First-principles data

We ran r2SCAN meta-GGA on Sc incorporated on the Si sublattice in quartz (SiO2) (P3221, #154) (charge -1, atom: O with 1 Si at 1.58 Å and 1 Sc at 1.95 Å, 1.9 Å from the defect) and found that its O Bader charge q (ground state) is -1.50 e and its Bader charge difference Δq of O (defective minus pristine crystal) is 0.12 e.